Simulation summary

ωB97M-V//ωB97X-D3(BJ) predicts that gaseous BCl(OH2) (name: aquachloroboron) has a ground-state spin multiplicity (2S + 1) of 1.
r2SCAN on r2SCAN+rVV10 geometries gives intact adsorbed In(NMe2)3 on bare a-InGaZnO4 (surface concentration Γ = 0.86 nm⁻²) (remark: one small patch, and a learned potential made the glass) an E_vac(with adsorbate) − E_vac(without adsorbate) of -1.62 eV.
RPBE predicts that a single Ru adatom at an A step (with a square microfacet), with Cu in every third site of its edge, of Ru(0001) (remark: the same calculation in r2SCAN+rVV10 missed its lab check on metal adatoms; the added element's arrangement is assumed) has an E_ads(step foot) relative to the gas-phase atom (negative = exothermic) of -5.704 eV.
harmonic transition-state theory on rev-vdW-DF2 predicts that the surface reaction RhH(PF3)2_ads → RhH(PF3)_ads + PF3_ads at the Al/Rh-terminated (110) surface of RhAl (remark: this method missed its lab check on barriers; no saddle, as the path falls straight to the products) has a lg(k_fwd/s⁻¹) at 200 °C of 6.6, a lg(k_fwd/s⁻¹) at 300 °C of 7.8, a lg(k_fwd/s⁻¹) at 400 °C of 8.6 and a log10 of the reverse rate constant in s⁻¹ at 300 °C, per site at unit coverages of 3.9.
RPBE//rev-vdW-DF2 gives the reaction SiHOC(CH3)(CHC(CH3)(O))* → SiOC(CH3)(CHC(CH3)(O))* + H* on Ni/Si-terminated NiSi(010) (axes b < a < c) (remark: not checked against measurements) an energy of reaction with all species adsorbed separately of -0.41 eV.
r²SCAN predicts that SiGe (F-43m) with Al replacing 3.12% of the Ge atoms (7.3×10²⁰ cm⁻³) (long-range-ordered alloy, periodic impurities in the neutral charge state, lattice vectors from r2SCAN before doping, defect point group -43m) (remark: not checked against measurements) has a mean radius R1 of the first coordination shell of Al of 2.418 angstrom, an off-centre displacement of aluminum of 0.00 angstrom and an average first-shell distance around the replaced atom in the undoped lattice of 2.402 angstrom.
scalar-relativistic LDA gives an isolated Pd⁰–Bi⁰ atom pair (state: lowest found, energy reference: free atoms) (remark: not checked against measurements; lacks spin-orbit coupling, which matters here) an energy relative to the separated atoms at R = 2 Å of -0.104 eV, an energy relative to the separated atoms at R = 2.2 Å of -2.238 eV and an energy relative to the separated atoms at R = 2.4 Å of -2.725 eV.
r2SCAN+rVV10 predicts that single Rh atom on unsupported single-vacancy (SV) graphene, one C removed and the 3 vacancy-edge atoms exchanged for N (TS for passing through the sheet) has an E_def(sheet) of 4.24 eV.
PBEsol gives the band of the symmetric Si-C stretch of CH3 bonded to Si (mixed with the motion of the slab's own bonds; one mode per cell) at the reacting site after the step O-H* + SiMe3(NMe2) → O-SiMe2(NMe2)* + CH4 on amorphous SiO2 with 4.1 OH/nm² (1.5 nm² surface cell) (remark: not checked against measurements; one small patch, and a learned potential made the glass; the product may have lower forms; less sure, as it couples to atoms that were held) a surface-normal component of the infrared intensity per cell of 3.9 km/mol.
r2SCAN+rVV10//rev-vdW-DF2 predicts that the reaction CHCCHCHCHC* → CCHCHCHC* + CH* on Ir(111) (remark: the same calculation in rev-vdW-DF2 missed its lab check) has a transition-state energy relative to the adsorbed reactant of 1.14 eV.
LAK on r2SCAN geometries gives a Ga atom (bonded to 5 O at 1.86 to 2.06 Å) in amorphous Ga-Zn-O with Ga:Zn = 1:1 (defect-free, melt-quenched sample 2) (remark: such values missed their lab check; a learned potential made the glass) a ⁷¹Ga C_Q of 24.0 MHz.
HSE06-D3(BJ)//r2SCAN+rVV10 gives an inhibitor layer of trimethoxy(phenyl)silane (bound by SiPh(OMe)3 + H* → SiC8H11O2* + CH4O) on amorphous Al2O3 with 7.2 OH/nm² (surface cell area 1.11 nm²) (remark: r2SCAN+rVV10 missed its lab check on layers' densities and losses; one patch of a glass that a learned potential made; sensitive to the site; the slab has a lower form) a differential reaction energy per molecule between coverages of 0 and 0.9 nm⁻² of -1.40 eV and a differential reaction energy per molecule between coverages of 0.9 and 1.8 nm⁻² of -1.15 eV.
scalar-relativistic ωB97M-V predicts that an isolated Ru⁰–Os⁰ atom pair (lowest electronic state found, head-on collision, vs. center-of-mass energy) (remark: not checked against measurements) has a distance of closest approach r0 at E = 300 eV of 0.951 angstrom, a distance of closest approach r0 at E = 1000 eV of 0.725 angstrom and a distance of closest approach r0 at E = 3000 eV of 0.533 angstrom.
HSE06 on r2SCAN geometries gives an O atom (bonded to 2 In and 1 Zn; 3.71 Å from the defect) at an O vacancy holding one H (charge +1; as H on metal; the missing O was bonded to 2 In and 1 Zn; nearest metals In at 1.9 Å, In at 2.2 Å, Zn at 3.0 Å, Ga at 3.2 Å and In at 3.7 Å) in amorphous In-Ga-Zn-O (In:Ga:Zn = 3:1:1) (remark: such values missed their lab check; a learned potential made the glass; includes a lasting rearrangement of the glass) a ¹⁷O quadrupolar coupling constant C_Q of 4.63 MHz.
r2SCAN+rVV10 gives a 5-atom Co cluster on Al(111) (lowest flat-lying form) a minimum intra-cluster Co-Co bond length of 2.37 angstrom, a minimum distance to surface Al atoms of 2.37 angstrom, a cluster-projected net spin moment, Hirshfeld scheme of 8.6 μ_B and an adhesion energy relative to the free cluster frozen in its supported geometry (positive = bound) of 9.83 eV.
rev-vdW-DF2 gives In substituting for one Al atom at a depth of 4.0 Å in Al-terminated Al3Ti(110) (remark: not fully relaxed) an In height above the topmost atoms of the clean surface of -3.91 angstrom, an off-center displacement of In of 0.05 angstrom, an In–Ti NN distance of 2.77 angstrom, an In–Al NN distance of 2.90 angstrom, a q_Bader(In) of -0.77 e and a max. host atom displacement of 0.13 angstrom.